Rh growth on Rh(111) by thermal ALD, half-cycle A: RhH(PF3)4, half-cycle B: CH3CH2OH, doses: 10 Pa for 2 s then 100 Pa for 10 s, with 5 s purges
functional: a mean-field microkinetic model on rev-vdW-DF2 (worse than guessing on published processes)
remark: this model missed its lab check; no growth of Rh, with solid C favoured; that may be false, as this functional puts deposition too far uphill; not yet steady
net GPC (Rh, 100 °C): 0.018 atoms/nm²

thermal ALD of RhSi on Si-terminated MnP-type RhSi(011) (axes b < a < c) from Rh(C2H4)2Cp, then SiH3Cl, doses: 10 Pa for 2 s then 100 Pa for 10 s, with 5 s purges
functional: a mean-field microkinetic model on rev-vdW-DF2 (worse than guessing on published processes)
remark: this model missed its lab check; the model has no sink for the precursor's carbon, so any that stays limits growth; some by-products' volatility is assumed; self-limited growth, with solid C favoured
net GPC (Rh, 400 °C): 3.8 atoms/nm²
net GPC (Si, 400 °C): 5.0 atoms/nm²